DFT results

ωB97M(2)//PBE0-D3(BJ) run on gas-phase reaction Hf(NH2)2(NMe2)2 → Hf(NH2)(NMe2)2 + NH2 (remark: not checked against measurements) finished: reaction enthalpy for bond cleavage at 298 K = 444.5 kJ/mol
ωB97M-V//PBE0-D3(BJ) run on gas-phase reaction Zr(NMe2)3(NEtMe) → Zr(NMe2)3 + NEtMe (remark: not checked against measurements) finished: reaction enthalpy for bond cleavage at 298 K = 370.8 kJ/mol, reaction free energy at 298 K and 1 bar = 315 kJ/mol, reaction free energy at 500 K and 1 bar = 275 kJ/mol, reaction free energy at 700 K and 1 bar = 236 kJ/mol
PBE0-D3(BJ) run on the gas-phase reaction Ta(NtBu)(NEt2)3 → Ta(NtBu)(NEt2)2 + NEt2 (remark: not checked against measurements) finished: reaction enthalpy for bond cleavage at 298 K = 366.9 kJ/mol, ΔS(298 K, 1 bar) for the reaction = 212 J/(mol K)
ωB97M-V//PBE0-D3(BJ) run on the gas-phase reaction SbF2 → SbF + F finished: reaction enthalpy for bond cleavage at 298 K = 441.2 kJ/mol, reaction free energy at 298 K and 1 bar = 408 kJ/mol, reaction free energy at 500 K and 1 bar = 385 kJ/mol, reaction free energy at 700 K and 1 bar = 361 kJ/mol